- a-InGaZnO (In:Ga:Zn = 2:1:1), O atom (bonded to 2 In and 1 Ga; 3.21 Å from the defect) at interstitial H (charge -1; as H on metal; nearest metals In at 1.8 Å, In at 2.7 Å, Zn at 2.8 Å, Zn at 2.9 Å and Zn at 3.5 Å): LAK on r2SCAN geometries (remark: such values missed their lab check; a learned potential made the glass; usually not the lowest form at this charge) quadrupole coupling C_Q of ¹⁷O 5.03 MHz